| Crystal | Case | Theory | Remark | Configuration coordinate displacement ΔQ for the +2/+1 transition [amu^½ Å] |
|---|---|---|---|---|
| substitutional silicon (Si_Hf) near the interface in an amorphous HfO$_2$-on-InGaZn$_4$O$_7$ stack, both layers amorphous | 2.5 Å into the amorphous HfO2 from interface 1, at a site bonded to 7 O | HSE06 hybrid DFT | one site in one model; a metastable level; includes a wider rearrangement of the stack; involves a charge at which the stack's own anions bond to each other; not converged with the cell's size; this method missed its lab check; includes rebonding | 10.0 |